DFT results

- SrCuNiAs2 (I-4m2): DFT (PBE) density of states within about 0.4 eV of the Fermi level 0.491 states/eV per atom
- germanium diselenide (P-3m1): rev-vdW-DF2 (remark: doubtful) density of states within about 0.4 eV of the Fermi level 0.334 states/eV per atom
- B2 MgAu (Pm-3m): PBE+D3 density of states within about 0.4 eV of the Fermi level 0.280 states/eV per atom
- Ni6In2BiSb (Pmm2), Mn substituting for Ni (next to 1 Bi, 2 In, 6 Ni and 2 Sb), 16.7% Mn: r2SCAN meta-GGA density of states within about 0.4 eV of the Fermi level 0.572 states/eV per atom, spin polarisation near the Fermi level -22.67 %, net spin moment of the cell 4.164 μB, largest spin moment on one atom 3.117 μB